According to r2SCAN, Fe₃In₂B₂ [Cmmm, orthorhombic] ((100)-layered antiferromagnetic order) has a net magnetic moment μ of 0.00 μB/atom.
At the LAK level, InSc₄N₅ [I4/m, tetragonal] shows a V/N of 12.0 Å³/atom.
According to HSE06, TiNi₂Ga [P4/mmm, tetragonal] has an elastic Debye temperature θD of 408.9 K.
At the PBEsol+D3(BJ) level, C₂N₂Te₂Se [Pnma, orthorhombic] (under 1 GPa) shows a theoretical lowest direct band-gap energy E_dir of 1.018 eV.
At the PET-OMat-S (machine-learned potential) level, Mg₂Hg₆S₅Se₃ [P3m1, trigonal] shows a Hill-averaged shear modulus GH of 16.28 GPa, a Young's modulus E in the Hill approximation of 43.77 GPa, a second-order elastic constant C11 of 70.06 GPa, a second-order elastic constant C12 of 39.34 GPa, a second-order elastic constant C13 of 31.50 GPa and a second-order elastic constant C33 of 76.26 GPa.
At the r2SCAN level, Zr₅S₄ [I4/m, tetragonal] (under 20 GPa) shows a N(E) within ~0.2 eV of EF of 0.476 states/eV per atom.
At the r2SCAN level, Au₈Zn₂Mg [C2/m, monoclinic] (fixed Au₈Zn₂Ga cell) shows a N(E) within ~0.4 eV of EF of 0.257 states/eV per atom.
According to PET-OMat-S (machine-learned potential), Sc₃Ag₂In [P4/mmm, tetragonal] (remark: without LO-TO splitting) has a highest Γ-point phonon frequency of 195 1/cm.